Calculations on bismuth sulphide(100) (C2/m, no. 12) (S termination above S and Bi) with r²SCAN+rVV10 yield a surface formation energy of 0.49 J m⁻².